Calculated properties

compound & symmetry & functional & result \\
\hline
Sr4Au2O & I4/mmm & r²SCAN & mass per unit volume 6.298 g cm⁻³; mean nearest-neighbor separation 2.773 Å; unit cell dimension a 4.967 Å; c-axis length 16.25 Å; avg. distance from Sr to its 2 NNs 2.737 Å \\
H$_4$MnS$_2$Cl$_2$ & C2/m, #12 & r2SCAN+D3(BJ) & mass per unit volume 2.184 g cm⁻³; mean nearest-neighbor separation 1.709 Å; unit cell dimension a 7.516 Å; length of lattice vector b 10.79 Å; c-axis length 3.641 Å; angle β between the conventional lattice vectors a and c 92.44 degrees \\